DFT results

When monoclinic Ho₂Mo₂C₃ [C2/m] is calculated with r²SCAN, the enthalpy of formation is -0.48 eV/atom.
When Ca2GeSiN4 [I-4] is calculated with r²SCAN, the enthalpy of formation is -1.11 eV/atom.
We ran r²SCAN on hexagonal HfAuGa [P6̄m2] and found that its enthalpy of formation is -0.57 eV/atom.
We ran r²SCAN on tetragonal cuprous sulfide and found that its enthalpy of formation is -0.20 eV/atom. In experiments on Cu2S (P21/c), the formation enthalpy is -19 kcal/mol (crystalline, from alpha sulfur).
When orthorhombic Mg₂ZnO₃ [Cmc2₁] is calculated with r²SCAN, the enthalpy of formation is -2.46 eV/atom.
When triclinic CaPS₄ [P1̄] is calculated with r2SCAN+rVV10, the enthalpy of formation is -0.97 eV/atom.
When Ca2VO4 [I-42d] is calculated with r2SCAN+U, the enthalpy of formation is -2.99 eV/atom.
When orthorhombic C₆ON₂S₄F [Cmc2₁] is calculated with r2SCAN+rVV10, the enthalpy of formation is 0.00 eV/atom.
When hexagonal LaAgO₂ [P6₃/mmc] is calculated with r²SCAN, the enthalpy of formation is -2.37 eV/atom.
When triclinic La₂MgMoO₆ [P1̄] is calculated with r2SCAN+U, the enthalpy of formation is -3.18 eV/atom.
When LaBiO3 [R3c] is calculated with r²SCAN, the enthalpy of formation is -2.45 eV/atom.
When tetragonal AgCu₂MnS₄ [I4̄2m] is calculated with r²SCAN, the enthalpy of formation is -0.41 eV/atom.